At the PBE level, Cd3Zn5S5Se3 (space group Cm, No. 8) (uniaxial strain ∥ [010]: -0.8%) shows a maximum distance from Cd to its first-shell neighbors of 2.641 Å and a mean strain normal to the load axis of 0.235 %.